First-principles data

DFT (r2SCAN) run on zinc-blende InAs (F4̄3m, no. 216), Sb atom occupying an In lattice site, substituted fraction x = 1/16 (remark: doubtful) finished: substitution energy = 1.99 eV
r²SCAN+SOC run on molybdenum nitride MoN (P6₃/mmc, no. 194), Zr atom occupying a Mo lattice site (site 1 of 2), substituted fraction x = 1/36 finished: density of states within about 0.4 eV of the Fermi level = 0.383 states/eV per atom